Computed values

1. tetragonal IrCo2Ni (space group P4/mmm): PET-OMat-S (machine-learned potential) elastic constant C44 142.4 GPa, Poisson's ratio (Hill average) 0.246